Compound & System & Method & Remark & Zinc-67 quadrupolar coupling C_Q [MHz] \\
\hline
In-Ga-Zn oxide (amorphous, 5:1:6 metal atomic ratio) & Zn atom (bonded to 4 O and 1 H; to 4 O without the defect; 1.77 Å from the defect) at two interstitial H from a split H2 (charge 0; as one H on metal and a hydroxyl; the metals nearest to either H are Zn at 1.7 Å, Zn at 1.8 Å, In at 2.7 Å, Zn at 2.7 Å and Zn at 2.7 Å) & LAK on r²SCAN geometries & such values missed their lab check; a learned potential made the glass; the sign means little, as η is near 1 & -7.2 \\